First-principles data

According to r2SCAN+rVV10//rev-vdW-DF2, the reaction H2O* → OH* + H* on Mo(110) precovered with 8.9 Cl per nm² (1.12 nm² cell) (remark: the same calculation in rev-vdW-DF2 missed its lab check on clean surfaces' barriers; the layer rearranges into a higher form than its reference, and a lower one may exist; the barrier may be too high, as the path starts above the reactants' lowest state) has an ETS − E(separately adsorbed products) of 1.89 eV.